Simulation summary

At the DFT (r2SCAN) level, tetragonal intermetallic Y4AgIn3 (P4/mmm) shows a spectral reflectance R(λ) at 450 nm of 56 %, a spectral reflectance R(λ) at 550 nm of 57 %, a spectral reflectance R(λ) at 633 nm of 56 % and a spectral reflectance R(λ) at 650 nm of 56 %.
At the DFT (r2SCAN) level, Ti5Ge2Sb (I4/mcm) shows a mean imaginary dielectric constant ε₂ due to interband transitions at wavelengths of 800 to 2500 nm of 28.
At the DFT (r2SCAN) level, orthorhombic intermetallic Ir4Pt (Immm) shows an absorption cross section per particle volume (C_abs/V) for a small sphere immersed in water, 400 to 700 nm of 7.4 μm²/μm³ and an absorption cross section per particle volume (C_abs/V) for a small sphere immersed in water, 700 to 1350 nm of 1.7 μm²/μm³.
At the r2SCAN+U level, orthorhombic Cu2MnF8 (copper manganese fluoride) (Fmm2) shows an average Bader charge of Cu of 1.51 e, an average Bader charge of Mn of 2.28 e and an average Bader charge of F of -0.66 e.
According to DFT (r2SCAN), orthorhombic intermetallic Sr4Ag3In (Pmm2) has a formation enthalpy of -0.33 eV atom⁻¹.
At the r2SCAN+rVV10 level, anti-Ruddlesden-Popper Ba4Bi2O shows an electron DOS effective mass of 0.28 mₑ, a N_C (300 K) of 3.6e+18 per cm³, an energy offset of the second conduction band from the first of 0.37 eV, a hole effective mass of 0.33 mₑ, a m*_DOS,h of 1.0 mₑ and an effective density of states in the valence band at 300 K of 2.6e+19 per cm³.
According to DFT (r2SCAN), tetragonal Sr2MgAg3As4 (strontium magnesium silver arsenide) (P-4m2) has a C11 of 99.1 GPa, a C12 of 42.0 GPa, a C13 of 47.5 GPa, a C33 of 111 GPa, a C44 of 25.4 GPa and a C66 of 16.4 GPa.
According to DFT (r2SCAN), tetragonal SrCdTc2O8 (strontium cadmium technetium oxide) (I-4) has a m_e* of 1.30 mₑ.
According to DFT (r2SCAN), trigonal Ba3Ga2HfO8 (barium gallium hafnium oxide) (P-3m1) has a per-atom electron population of the occupied Hf(5d) states of 1.8, a band center ε_5d − E_VBM of occupied Hf states of -3.31 eV, a per-atom electron population of the occupied O(2p) states of 5.1 and a band center ε_2p − E_VBM of occupied O states of -1.92 eV.
At the r2SCAN with spin–orbit coupling level, monoclinic Cs2Ca3Br8 (cesium calcium bromide) (C2/m) shows a spin splitting ΔE_VB of 0.00 meV, a linear-in-k valence-band spin-splitting parameter of 0.00 eV Å, a conduction band spin-splitting energy of 0.00 meV and a conduction-band spin-splitting coefficient α of 0.00 eV Å.
At the r2SCAN+rVV10 level, monoclinic Ga2Na2STe3 (C2) shows a m_e* of 0.27 mₑ.
At the DFT (r2SCAN) level, spinel CuS4Ti2 shows a Curie temperature (Tc) of 95 K, a T_ord (mean field) of 147 K, a Θ_CW of 147 K and a spin wave (SW) bandwidth W_SW of 300 meV.
At the r2SCAN+U level, monoclinic FeMg2O6Sb (P2_1/m) shows a max. atomic-sphere spin moment m_s of 4.01 μ_B and an energy difference E_non-AM − E_AM between the most stable non-altermagnetic and altermagnetic orders of -7.7 meV per magnetic atom.
At the r2SCAN+U level, orthorhombic nickel selenate (Cmcm) shows a ⟨V_Bader⟩(Ni) of 8.9 Å3, a ⟨V_Bader⟩(Se) of 8.1 Å3 and a ⟨V_Bader⟩(O) of 13.3 Å3.
At the DFT (r2SCAN) level, orthorhombic intermetallic CaCu6Au6 (Immm) shows a spectral reflectance R(λ) at 450 nm of 53 %, a spectral reflectance R(λ) at 550 nm of 61 %, a spectral reflectance R(λ) at 633 nm of 71 % and a spectral reflectance R(λ) at 650 nm of 73 %.
At the DFT (r2SCAN) level, tetragonal intermetallic Pd4Cu3Bi (P4/mmm) shows a shortest Pd–Cu bond length of 2.61 Å and a shortest Pd–Bi bond length of 2.81 Å.
At the DFT (r2SCAN) level, tetragonal intermetallic TaNb2Mo (I4/mmm) shows an average Bader charge of Ta of 0.16 e, an average Bader charge of Nb of 0.22 e and an average Bader charge of Mo of -0.59 e.
At the r2SCAN+rVV10 shifted to the HSE06 gap level, monoclinic Cs2TlYBr6 (cesium thallium yttrium bromide) (P2_1/c) shows a lowest photon energy with direct absorption coefficient α_dir ≥ 1 μm⁻¹ of 4.68 eV, a calculated energy difference ΔE (absorption onset minus band gap) of 0.12 eV, a lowest photon energy with direct absorption coefficient α_dir ≥ 10 μm⁻¹ of 4.83 eV, a direct optical absorption coefficient α at λ = 589 nm of 0.00 per μm and a η_max of an ideal 0.5 μm thick solar cell (direct transitions only) of 0.0 %.
At the r2SCAN+rVV10 level, monoclinic K2Cu2ThSe4 (potassium copper thorium selenide) (C2/m) shows a magnitude of the Cu quadrupole coupling constant of 7.92 MHz, a highest ν_NQR(Cu) of 4.09 MHz, a principal component of the electric field gradient at the thorium site of 9.12 ×10²¹ V/m², a (V_xx − V_yy)/V_zz at the Th site of 0.31, a magnitude of the Th quadrupole coupling constant of 685 MHz and a highest ν_NQR(Th) of 202 MHz.
According to DFT (r2SCAN), orthorhombic BiSc5Se4 (bismuth scandium selenide) (Immm) has a resistivity × MFP, worst axis of 22.4 ×10⁻¹⁶ Ω m².
According to r2SCAN+U, monoclinic BaSrCuO3 (barium strontium copper oxide) (C2/m) has a max. atomic-sphere spin moment m_s of 0.52 μ_B.
According to r2SCAN+rVV10, monoclinic Ba4AgAuI2 (barium silver gold iodide) (P2/m) has a calculated band gap of 0.00 eV.
According to DFT (r2SCAN), cubic intermetallic HfNiRhAl (F-43m) has an optical dielectric constant (real part, 633 nm) of 3.2 and a dielectric loss factor ε″ at 633 nm wavelength of 11.
According to DFT (r2SCAN), orthorhombic intermetallic Y4PtCu3 (Pmm2) has a 4d-projected local density of states at the Fermi level per eV per yttrium atom of 0.95, a 5d-projected local density of states at the Fermi level per eV per platinum atom of 0.099 and a 3d-projected local density of states at the Fermi level per eV per copper atom of 0.065.
According to DFT (r2SCAN), monoclinic Sr2Cu3Si2 (strontium copper silicide) (C2/m) has a principal component of the electric field gradient at the strontium site of 10.2 ×10²¹ V/m², a (V_xx − V_yy)/V_zz at the Sr site of 0.46, a magnitude of the Sr quadrupole coupling constant of 75.4 MHz, a highest ν_NQR(Sr) of 12.3 MHz, a principal component of the electric field gradient at the silicon site of 2.66 ×10²¹ V/m² and a (V_xx − V_yy)/V_zz at the Si site of 0.16.
According to DFT (r2SCAN), hexagonal intermetallic NiSn (P6_3/mmc) has an optical dielectric constant (real part, 633 nm) of 0.26 and a dielectric loss factor ε″ at 633 nm wavelength of 15.
At the DFT (r2SCAN) level, tetragonal intermetallic YAuGa5 (P4/mmm) shows an atomic volume of 19.2 Å³/atom.
At the r2SCAN+U shifted to the HSE06 gap level, monoclinic Na4LiV3O8 (sodium lithium vanadium oxide) (C2/m) shows a calculated energy difference ΔE (absorption onset minus band gap) of 0.11 eV, a lowest photon energy with direct absorption coefficient α_dir ≥ 10 μm⁻¹ of 2.34 eV, a direct optical absorption coefficient α at λ = 589 nm of 0.00 per μm and a η_max of an ideal 0.5 μm thick solar cell (direct transitions only) of 16.3 %.
At the DFT (r2SCAN) level, AcOsAl4Si2 (P4/mmm) shows a nearest-neighbour spacing d(Si–Si) of 2.38 Å, a shortest Os–Al bond length of 2.53 Å and a shortest Ac–Si bond length of 3.25 Å.
According to r2SCAN+rVV10, Y3ScO4Br4 (Amm2) has a m*_DOS,h of 1.9 mₑ, an effective density of states in the valence band at 300 K of 6.7e+19 per cm³ and an energy offset between the first and second valence bands of 0.03 eV.
At the r2SCAN+rVV10 level, monoclinic K3In4Br8 (potassium indium bromide) (C2/m) shows a ⟨V_Bader⟩(K) of 22.0 Å3, a ⟨V_Bader⟩(In) of 29.3 Å3 and a ⟨V_Bader⟩(Br) of 41.9 Å3.
At the DFT (r2SCAN) level, BaPu2O6 (P-31m) shows a formation enthalpy of -3.06 eV atom⁻¹.